First-principles data

Crystal	Symmetry	Functional	Result
C5H5NO3SZn	P2_1/c	r²SCAN+rVV10	elastic constant (C11) 32.1 GPa; elastic constant (C12) 14.6 GPa; elastic constant (C13) 16.1 GPa; elastic constant (C22) 12.8 GPa; elastic constant (C23) 14.5 GPa; elastic constant (C33) 59.7 GPa
BaCo(SO4)2	P-1	r²SCAN+U	elastic constant (C24) 7.2 GPa; elastic constant (C25) 4.4 GPa; elastic constant (C26) -19.3 GPa; elastic constant (C34) 1.3 GPa; elastic constant (C35) 3.5 GPa; elastic constant (C36) -19.6 GPa
LaYCo2Si4	Amm2	r2SCAN	elastic constant (C44) 74.4 GPa; elastic constant (C55) 81.0 GPa; elastic constant (C66) 49.7 GPa
AgZnCoF6	Cc	r²SCAN+U	elastic constant (C44) 12.0 GPa; elastic constant (C55) 12.1 GPa; elastic constant (C66) 19.4 GPa; elastic constant (C15) -6.5 GPa; elastic constant (C25) 5.5 GPa; elastic constant (C35) -0.1 GPa
Ga2Te2Se	Cc	r²SCAN+rVV10	elastic constant (C11) 50.4 GPa; elastic constant (C12) 19.6 GPa; elastic constant (C13) 8.9 GPa; elastic constant (C22) 62.2 GPa; elastic constant (C23) 13.3 GPa; elastic constant (C33) 80.3 GPa
MgBi2	C2/m	r²SCAN+rVV10	elastic constant (C46) 0.4 GPa
V6CS2	C2/m	r2SCAN	elastic constant (C44) 116 GPa; elastic constant (C55) 118 GPa; elastic constant (C66) 131 GPa; elastic constant (C15) 15.5 GPa; elastic constant (C25) 3.0 GPa; elastic constant (C35) -9.8 GPa
Sr2SnSbP	P21/m	r²SCAN+rVV10	elastic constant (C44) 20.8 GPa; elastic constant (C55) 14.3 GPa; elastic constant (C66) 9.7 GPa; elastic constant (C15) 4.6 GPa; elastic constant (C25) -0.1 GPa; elastic constant (C35) -0.4 GPa
Tm3Cu4Ge4	Immm	r2SCAN	elastic constant (C44) 74.3 GPa; elastic constant (C55) 71.8 GPa; elastic constant (C66) 93.9 GPa
Ba2SrTaO6	P2_1/c	r2SCAN	elastic constant (C44) 38.8 GPa; elastic constant (C55) 35.9 GPa; elastic constant (C66) 52.7 GPa; elastic constant (C15) -6.5 GPa; elastic constant (C25) 14.2 GPa; elastic constant (C35) -9.0 GPa
La2IrCuC	P4/mmm	r2SCAN	elastic constant (C11) 171 GPa; elastic constant (C12) 42.9 GPa; elastic constant (C13) 39.0 GPa; elastic constant (C33) 389 GPa; elastic constant (C44) 21.1 GPa; elastic constant (C66) 28.0 GPa
NaYbP2S6	P-1	r2SCAN	elastic constant (C44) 21.0 GPa; elastic constant (C55) 13.0 GPa; elastic constant (C66) 12.6 GPa; elastic constant (C14) -4.3 GPa; elastic constant (C15) 3.8 GPa; elastic constant (C16) -0.5 GPa